Calculated properties

r2SCAN+rVV10 predicts that the reaction Se-Se + HF → Se-F + H-Se of one molecule with one Se-Se bond in amorphous As2Se3 (at one 2.37 Å bond picked as typical, with the attacked Se bonded to 1 Se and 1 As, and the leaving Se to 1 Se and 1 As at an angle of 90° to the bond, in the product) (remark: a learned potential made the glass) has a Se–Se distance between the attacked center and the leaving atom of 3.59 angstrom, a Se–F distance (attacked atom to the molecule's F) of 1.86 angstrom, a distance between the F of the molecule and the transferred H of 2.40 angstrom and a Se(leaving)–H(transferred) distance of 1.49 angstrom.